First-principles data

Q: What does r2SCAN on HSE06 geometries give for gallium-site iridium in IGZO (#10) (Ga and Zn ordered in rows, charge +3, spin 1/2, about Cs symmetry, nucleus: Ga with 4 O at 1.85 to 1.94 Å, 3.24 Å from the atom with the most spin) (remark: the isotropic part lacks core polarization; in a test radical the isotropic part was over 25% off the all-electron value)?
A: The A_iso(⁶⁹Ga) is -5.29 MHz and the dipolar hyperfine coupling T(⁶⁹Ga) (A∥ = A_iso + 2T) is 0.24 MHz.

Q: What does PBEsol on HSE06 geometries give for phosphorus-site oxygen in cubic gallium phosphide (charge 0, spin 1/2, about C3v symmetry, nucleus: Ga with 4 P at 2.36 Å, 3.87 Å from the atom with the most spin, mean of 3 alike) (remark: the isotropic part lacks core polarization)?
A: The A_iso(⁶⁹Ga) is 102 MHz and the dipolar hyperfine coupling T(⁶⁹Ga) (A∥ = A_iso + 2T) is 4.29 MHz.

Task: estimate the DD-PBE0 on HSE06 geometries result for Li on Ga's site in wurtzite GaN (P63mc) (charge 0, spin 1, about Cs symmetry, nucleus: Ga with 4 N at 1.92 to 1.94 Å, 1.94 Å from the atom with the most spin, mean of 3 alike) (remark: the isotropic part lacks core polarization).
Answer: A_iso(⁶⁹Ga) -49.3 MHz and dipolar hyperfine coupling T(⁶⁹Ga) (A∥ = A_iso + 2T) 0.84 MHz

Task: estimate the r2SCAN on HSE06 geometries result for a complex of gallium-site germanium and a gallium vacancy in β-gallium oxide (#12) (charge 0, spin 1, on the Ga site with 4 O at a mean 1.84 Å and the Ga site with 4 O at a mean 1.84 Å, about C2h symmetry, nucleus: Ga with 4 O at 1.83 to 1.86 Å, 4.28 Å from the atom with the most spin, mean of 2 alike) (remark: the isotropic part lacks core polarization; in a test radical the isotropic part was over 25% off the all-electron value).
Answer: A_iso(⁶⁹Ga) -2.78 MHz and dipolar hyperfine coupling T(⁶⁹Ga) (A∥ = A_iso + 2T) 0.18 MHz

Task: estimate the DD-PBE0 on HSE06 geometries result for arsenic on the gallium site in zinc-blende gallium arsenide (#216) (charge +1, spin 1/2, about Td symmetry, nucleus: Ga with 4 As at 2.45 to 2.46 Å, 4.7 Å from the atom with the most spin, mean of 6 alike) (remark: the isotropic part lacks core polarization).
Answer: A_iso(⁶⁹Ga) 2.66 MHz and dipolar hyperfine coupling T(⁶⁹Ga) (A∥ = A_iso + 2T) 0.09 MHz